reaction AlF* + H* → Al* + HF* on Al/Ru-terminated RuAl(110) by harmonic transition-state theory on r²SCAN+rVV10//rev-vdW-DF2 (remark: the same calculation in rev-vdW-DF2 missed its lab check on barriers; the slab's lower magnetic state isn't used) -> log10(k_f/s⁻¹) at 200 °C, per site at unit coverages -14.5, log10(k_f/s⁻¹) at 300 °C, per site at unit coverages -9.6, log10(k_f/s⁻¹) at 400 °C, per site at unit coverages -6.2, lg(k_rev/s⁻¹) at 300 °C, site-normalised, unit coverages 12.0
PF3* → PF2* + F* on the Al-terminated NiAl(100) surface by harmonic transition-state theory on rev-vdW-DF2 (remark: this method missed its lab check on barriers; further bonds break past the saddle) -> lg(k_fwd/s⁻¹) at 200 °C 12.5, lg(k_fwd/s⁻¹) at 300 °C 12.6, lg(k_fwd/s⁻¹) at 400 °C 12.7, log10 of the reaction probability per gas-surface collision at 300 °C 0.0